Within rev-vdW-DF2, CH3NH2 on the silicon-terminated PtSi(011) surface, Miller index referred to axes b < a < c (remark: this method missed its lab check on binding energies) is found to have a harmonic-oscillator adsorption free energy at 10 Pa, 200 °C of -0.22 eV, a harmonic-oscillator adsorption free energy at 10 Pa, 300 °C of 0.02 eV and a harmonic-oscillator adsorption free energy at 10 Pa, 400 °C of 0.27 eV. Within RPBE on rescaled r2SCAN geometries, a free-standing 0.71 nm thick (111) film of Al3Sc in Pm-3m (3 atomic layers, with 3.5 Cl atoms/nm² adsorbed in an ordered layer on the top face, 300 K, current along [1-21]) (remark: not checked against measurements) is found to have a Sharvin conductance per unit width of 2.88 G₀/nm, a ballistic Landauer conductance per cross-sectional area G/A of 0.312 ×10¹⁵ S/m², a ballistic conductance per area normalized to the bulk value of 0.561, a ratio of electrical conductivity to that of the bulk for a common constant relaxation time of 0.210 and a ballistic conductance normalized to the clean-film value in the same crystallographic direction of 0.889. Within ωB97M-V//r2SCAN+rVV10, the reaction [C4H10O3P]* + Ru(tmm)(CO)3 → [C4H10O3P]Ru(tmm)(CO)2* + CO (Ru(tmm)(CO)3 = tricarbonyl(trimethylenemethane)ruthenium) at a full inhibitor layer of butylphosphonic acid (bound by BuPO3H2 + OH* → PC4H10O3* + H2O; 5.4 per nm²) on a-Al2O3 (7.2 OH/nm²) (1.11 nm² supercell) (remark: not checked against measurements; from a constrained structure, not a true saddle; one patch of a glass that a learned potential made; the reference layer relaxed to a lower form; the slab has a lower form) is found to have a transition-state level, with the zero of energy at the separated reactants of 2.94 eV and an activation barrier from the adsorbed state of 3.56 eV. Within r2SCAN-D4/SMD//B3LYP-D4, the aqueous cleavage of the Si-H bond of SiH2(GeH3)-H (a cluster model of SiGe) by OH⁻ (3 further explicit waters, etchant at 1 mol/L, associative path) (remark: this method missed its lab check; in ωB97M-V/SMD it lies below a neighboring minimum, so is no barrier from that side) is found to have a Gibbs free energy change at 25 °C from the isolated reactants to the third transition state (transfer of hydrogen) of 39.5 kJ/mol. CCCHO adsorbed on Mo(110) was studied in rev-vdW-DF2 (remark: this method missed its lab check), where its formation energy w.r.t. CH4(g) + H2O(g) + H2(g) equals 2.25 eV. Within HSE06 on r2SCAN geometries, a Zn atom (bonded to 5 O at 1.93 to 2.25 Å) in amorphous InGaZnO4 (pristine structure from quench run 1) (remark: such values missed their lab check; a learned potential made the glass) is found to have a ⁶⁷Zn C_Q of -20.8 MHz. Within PBE0-D3(BJ)//ωB97X-D3(BJ), dissociative electron capture by gaseous MgH(OH) to give Mg(OH)⁻ and atomic hydrogen (remark: not checked against measurements) is found to have a 0 K thermochemical threshold energy of 1.68 eV. Within a mean-field microkinetic model on rev-vdW-DF2 (worse than guessing on published processes), ruthenium film deposition on Ru(0001) by thermal ALD with bis(cyclopentadienyl)ruthenium(II) first, O2 second and H2 third (doses: 10 Pa for 2 s then 100 Pa for 10 s then 100 Pa for 10 s, with 5 s purges) (remark: this model missed its lab check; the model has no sink for the precursor's carbon, so any that stays limits growth; rests on which adsorbates are assumed to crowd each other; the precursor may go on decomposing, so the real window may end far lower; the film may be impure) is found to have a minimum ALD-window substrate temperature (50–400 °C scanned) of 225 °C. the reaction of adsorbed Ti(NH2)F2 to give adsorbed Ti(HF)(NH)F on a slab of TiN(100) terminated by N/Ti was studied in RPBE//rev-vdW-DF2 (remark: only an estimate, as no saddle converged), where its barrier height from the adsorbed reactant to the transition state equals 2.16 eV. Within HSE06 on r2SCAN geometries, an O atom (bonded to 2 Ga and 1 Zn; 2.64 Å from the defect) at an O vacancy holding one H (charge +1; as H on metal; the missing O was bonded to 2 In and 2 Ga; nearest metals Ga at 1.8 Å, Ga at 2.0 Å, In at 2.3 Å, In at 2.4 Å and Ga at 3.4 Å) in amorphous In-Ga-Zn oxide (In:Ga:Zn = 4:1:1) (remark: such values missed their lab check; a learned potential made the glass) is found to have a ¹⁷O NMR quadrupolar coupling parameter C_Q of 4.18 MHz. an isolated neutral Ne–Xe atom pair (b = 0 trajectory on the lowest electronic state found, as a function of relative translational energy) was studied in scalar-relativistic ωB97M-V (remark: the same calculation in r2SCAN missed its lab check on noble gases' repulsion below 80 eV), where its distance of closest approach at 1 eV equals 2.347 Å, its distance of closest approach at 3 eV equals 2.030 Å, its distance of closest approach at 10 eV equals 1.651 Å, its distance of closest approach at 30 eV equals 1.297 Å, its distance of closest approach at 100 eV equals 0.991 Å and its distance of closest approach at 300 eV equals 0.753 Å. C2/m β-Ga2O3 with 8.33% Tl-for-Ga substitution (3.2×10²¹ dopants per cm³) (periodically repeated neutral dopants, site with 6 O neighbors and point symmetry m, r2SCAN lattice constants of the pristine host, no SOC) was studied in HSE06 on r2SCAN geometries (remark: not checked against measurements), where its free carriers per dopant in the host bands equals 0.00, its calculated host Eg without dopants equals 4.151 eV and its calculated gap between occupied and unoccupied bands of the doped supercell at the sampled k-points equals 3.791 eV. Within harmonic transition-state theory on optB88-vdW//rev-vdW-DF2, dissociation of adsorbed SiHCH2CHCH2 into adsorbed SiCH2CHCH2 and an adsorbed H atom on Si-terminated MnP-type RhSi(011) (axes b < a < c) (remark: the same calculation in rev-vdW-DF2 missed its lab check on barriers; the saddle has no imaginary mode on a rigid slab) is found to have a log10 of the rate constant of the forward reaction in s⁻¹ at 200 °C of 8.7, a log10 of the rate constant of the forward reaction in s⁻¹ at 300 °C of 9.6, a log10 of the rate constant of the forward reaction in s⁻¹ at 400 °C of 10.2 and a base-10 logarithm of the per-site reverse rate constant in s⁻¹ at 300 °C and unit coverages of 9.0. Within transition-state theory on PBEsol, an isolated Cu adatom at an Co-alloyed A-type step edge on Cu(111) (Co in alternate edge sites) (remark: the same calculation in r2SCAN+rVV10 missed its lab check on barriers; the added element's arrangement is assumed) is found to have a terrace hopping rate per path at 25 °C of 9.6e+10 s⁻¹. Within PBEsol, Ta on In's site in zinc-blende InP in F-43m (charge +2) (remark: from a small supercell, whose images affect the defect strongly) is found to have a Ta-P bond length (4 nearest P atoms) of 2.40 Å and a spring constant along the Ta–P axis for each of the 4 nearest P atoms of 9.9 eV/Å². Within ωB97X-D3(BJ), the reactant complex (RC) of the silylation CuCl(g) + Si2H6(g) → Cu(SiH3)(g) + SiH3Cl(g) (singlet spin state) is found to have a distance between the Cu and Cl atoms whose bond is broken in the reaction of 2.10 Å, a Cu-Cl MBO (bond broken on reaction) of 0.98, an interatomic distance for the Si–Si bond that undergoes cleavage of 2.35 Å, a Si–Si Mayer bond order (breaking bond) of 0.88, a r_Cu–Si (bond formed during the reaction) of 2.39 Å and a Mayer bond order of the Cu–Si bond formed in the reaction of 0.49.